Simulation summary

With r2SCAN meta-GGA, we obtain for the Si interstitial in alpha-quartz germania (remark: the spin is unsure; a lower state may be missing; the guest may have taken a host atom's site; this charge state isn't settled) a m_loc(Si), q = +3, PAW-sphere projection of 0.00 μB.
With r2SCAN meta-GGA, we obtain for Si on Hf's site in HfZrO4 (P-1) (an ordered alloy) a m_loc(Si), q = +3, PAW-sphere projection of -0.01 μB and a m_loc(Si), q = -1, PAW-sphere projection of 0.35 μB.
With r2SCAN meta-GGA, we obtain for the Si interstitial in tetragonal magnesium fluoride (remark: the spin is unsure; a lower state may be missing) a m_loc(Si), q = +1, PAW-sphere projection of 0.30 μB, a m_loc(Si), q = -1, PAW-sphere projection of 0.27 μB and a m_loc(Si), q = -3, PAW-sphere projection of 0.24 μB.